Formula & Symmetry & System & expt. & Method & Result \\
\hline
Ni5AlSe2 & I4/mmm & +2.25% biaxial strain in the (001) plane, other dimensions held & - & r²SCAN+D3(BJ) & reflectivity at 589 nm 55.46 %; real part of the complex refractive index at 589 nm 2.730; extinction coefficient at 589 nm 3.256; real part of the complex refractive index at 193 nm 1.735; extinction coefficient at 193 nm 1.489 \\
elemental antimony (Sb) & P4/mmm, #123 & - & - & PBEsol & reflectivity at 589 nm 95.18 %; extinction coefficient at 589 nm 5.744 \\
ZnSc$_2$SnO$_6$ & R3, #146 & at the lattice parameters of ZnIn$_2$SnO$_6$ & - & HSE06+BSE & reflectivity at 589 nm 13.09 % \\
rhombohedral graphite (carbon) & R$\bar{3}$m, #166 & uniaxial strain ∥ [0001]: -2% & unstrained C (diamond, Fd-3m): refractive index 2.4172 (yellow light) & TASK & reflectivity at 589 nm 26.53 %; real part of the complex refractive index at 589 nm 2.448; extinction coefficient at 589 nm 1.200; real part of the complex refractive index at 193 nm 0.814; extinction coefficient at 193 nm 0.920 \\
Zr$_2$GeAsTe$_2$ & P$\bar{4}$m2, #115 & - & - & LDA & reflectivity at 589 nm 51.18 %; real part of the complex refractive index at 589 nm 4.109; extinction coefficient at 589 nm 2.750; real part of the complex refractive index at 193 nm 1.293; extinction coefficient at 193 nm 2.684 \\
WCu$_3$ & I4/mmm, #139 & - & - & BEEF-vdW & reflectivity at 589 nm 51.02 %; real part of the complex refractive index at 589 nm 3.068; extinction coefficient at 589 nm 2.917; real part of the complex refractive index at 193 nm 2.267; extinction coefficient at 193 nm 2.307 \\
Ti$_6$Al$_2$O & P$\bar{3}$m1, #164 & P = 9 GPa & - & WC & reflectivity at 589 nm 55.70 %; real part of the complex refractive index at 589 nm 3.233; extinction coefficient at 589 nm 3.358; real part of the complex refractive index at 193 nm 1.472; extinction coefficient at 193 nm 1.934 \\
TiMoNiAl$_5$ & Pmm2, #25 & - & - & r²SCAN-L & reflectivity at 589 nm 46.81 %; real part of the complex refractive index at 589 nm 3.345; extinction coefficient at 589 nm 2.506; real part of the complex refractive index at 193 nm 1.434; extinction coefficient at 193 nm 3.038 \\
Ir$_4$HgGa$_3$ & P4/mmm, #123 & - & - & r²SCAN & reflectivity at 589 nm 46.63 %; real part of the complex refractive index at 589 nm 2.818; extinction coefficient at 589 nm 2.558; real part of the complex refractive index at 193 nm 2.474; extinction coefficient at 193 nm 2.052 \\
ordered Hf$_{0.25}$Zr$_{0.75}$O$_2$ & P422, #89 & - & - & HSE06+BSE & reflectivity at 589 nm 14.61 %; real part of the complex refractive index at 589 nm 2.237 \\
ordered In$_{0.375}$Ga$_{0.625}$As$_{0.875}$Sb$_{0.125}$ & Pm, #6 & - & - & PBEsol & reflectivity at 589 nm 41.60 %; real part of the complex refractive index at 589 nm 4.044; real part of the complex refractive index at 193 nm 0.960; extinction coefficient at 193 nm 2.430 \\
Mg$_2$Hg$_4$SSe$_5$ & P3m1, #156 & - & - & r²SCAN & reflectivity at 589 nm 24.27 %; real part of the complex refractive index at 589 nm 2.835; extinction coefficient at 589 nm 0.515; real part of the complex refractive index at 193 nm 2.361; extinction coefficient at 193 nm 1.708 \\
GeOTe & P21/m & - & - & r²SCAN+rVV10 & reflectivity at 589 nm 35.74 %; real part of the complex refractive index at 589 nm 2.538; extinction coefficient at 589 nm 1.812; real part of the complex refractive index at 193 nm 1.609; extinction coefficient at 193 nm 1.698 \\
Hf$_3$NbC$_2$Si$_2$ & P3m1, #156 & - & - & EV93 & reflectivity at 589 nm 49.05 %; real part of the complex refractive index at 589 nm 3.433; extinction coefficient at 589 nm 2.702; real part of the complex refractive index at 193 nm 2.031; extinction coefficient at 193 nm 2.249 \\
Ir2Al3 & I4/mmm & on the lattice of Co2Al3 & - & r²SCAN & reflectivity at 589 nm 37.92 %; real part of the complex refractive index at 589 nm 3.441; extinction coefficient at 589 nm 1.565; real part of the complex refractive index at 193 nm 2.538; extinction coefficient at 193 nm 1.744 \\
Hf$_4$N$_2$AsS & P$\bar{6}$m2, #187 & - & - & PBEsol & reflectivity at 589 nm 53.84 %; real part of the complex refractive index at 589 nm 2.995; extinction coefficient at 589 nm 3.161; real part of the complex refractive index at 193 nm 2.119; extinction coefficient at 193 nm 1.500 \\
TiNbAl$_6$ & Cmme, #67 & P = 4 GPa & - & r²SCAN & reflectivity at 589 nm 52.25 %; real part of the complex refractive index at 589 nm 4.546; extinction coefficient at 589 nm 2.706; real part of the complex refractive index at 193 nm 1.385; extinction coefficient at 193 nm 3.288 \\
Th$_2$CrSnN$_2$As$_2$ & P$\bar{4}$m2, #115 & - & - & r²SCAN & reflectivity at 589 nm 38.60 %; real part of the complex refractive index at 589 nm 4.018; extinction coefficient at 589 nm 0.998; real part of the complex refractive index at 193 nm 1.383; extinction coefficient at 193 nm 2.232 \\
W3Pb & Pm-3n & - & - & mBEEF & reflectivity at 589 nm 56.15 %; real part of the complex refractive index at 589 nm 4.544; extinction coefficient at 589 nm 3.274; real part of the complex refractive index at 193 nm 1.809; extinction coefficient at 193 nm 2.545 \\
Hf$_2$RhCu$_3$ & P4mm, #99 & - & - & r²SCAN & reflectivity at 589 nm 44.90 %; real part of the complex refractive index at 589 nm 3.757; extinction coefficient at 589 nm 2.155; real part of the complex refractive index at 193 nm 1.446; extinction coefficient at 193 nm 2.419 \\
Ta2MoS4Se2 & P-6m2 & +3% biaxial strain in the (0001) plane & - & rev-vdW-DF2 & reflectivity at 589 nm 35.91 %; real part of the complex refractive index at 589 nm 3.846; extinction coefficient at 589 nm 0.722; real part of the complex refractive index at 193 nm 2.068; extinction coefficient at 193 nm 1.948 \\
ordered SnS$_{0.5}$Se$_{1.25}$Te$_{0.25}$ & P3m1, #156 & - & - & optPBE-vdW & reflectivity at 589 nm 35.62 %; real part of the complex refractive index at 589 nm 3.317; extinction coefficient at 589 nm 1.404; real part of the complex refractive index at 193 nm 1.149; extinction coefficient at 193 nm 2.308 \\
Hf$_4$AlC$_2$As & P$\bar{6}$m2, #187 & - & - & SCAN & reflectivity at 589 nm 45.29 %; real part of the complex refractive index at 589 nm 3.047; extinction coefficient at 589 nm 2.429; real part of the complex refractive index at 193 nm 1.981; extinction coefficient at 193 nm 1.927 \\
Ti$_3$NiRh$_2$ & P4/mmm, #123 & - & - & r²SCAN & reflectivity at 589 nm 40.27 %; real part of the complex refractive index at 589 nm 3.010; extinction coefficient at 589 nm 2.019; real part of the complex refractive index at 193 nm 0.858; extinction coefficient at 193 nm 2.457 \\